Computed values

When the dissociation N2O* → NO* + N* on the Mo(110) surface precovered with 1.1 toluene molecules per nm² (1.75 nm² cell) is calculated with r2SCAN+rVV10//rev-vdW-DF2 (remark: the same calculation in rev-vdW-DF2 missed its lab check on clean surfaces' barriers; the clean surface's cell may differ in width; the clean surface's value is doubtful; the top lies below the separated reactants or products), the transition-state energy relative to that on the clean surface, both referenced to the gas phase is -0.04 eV.

We ran RPBE//rev-vdW-DF2 on the reaction Ir(C2H4)2(acac)* → Ir(CH3C(O)CC(CH3)O)(C2H4)2* + H* on Ir(111) precovered with 11.2 Al per nm² (1.61 nm² cell, acac: acetylacetonate) (remark: the barrier may be too high, as the path starts above the reactants' lowest state; the surface itself rearranges; the search may have missed a lower arrangement of the layer; the clean surface's value is doubtful; it binds differently on the clean surface) and found that its transition-state energy relative to that on the clean surface, both referenced to the gas phase is -0.29 eV.

We ran r2SCAN+rVV10//rev-vdW-DF2 on the reaction Rh(acac)(cod)* → Rh(cyclo[CCH2CH2CHCHCH2CH2CH])(acac)* + H* on Rh(211) precovered with 7.9 NH per nm² (1.78 nm² cell, acac: acetylacetonate, cod: 1,5-cyclooctadiene) (remark: the same calculation in rev-vdW-DF2 missed its lab check on clean surfaces' barriers; the surface itself rearranges; the layer rearranges into a higher form than its reference, and a lower one may exist; the clean surface was searched harder than the layer; the slab's lower magnetic state isn't used; it binds differently on the clean surface) and found that its transition-state energy relative to that on the clean surface, both referenced to the gas phase is 3.42 eV.

We ran rev-vdW-DF2 on the reaction Ru(CH2CHCHCH2)(PhEt)* → Ru(CH2CHCHCH)(PhEt)* + H* on Ru(10-15) precovered with 5.9 O per nm² (1.69 nm² cell, PhEt: ethylbenzene) (remark: this method missed its lab check on clean surfaces' barriers; the layer rearranges into a higher form than its reference, and a lower one may exist; the search may have missed a lower arrangement of the layer; it binds differently on the clean surface) and found that its transition-state energy relative to that on the clean surface, both referenced to the gas phase is 1.44 eV.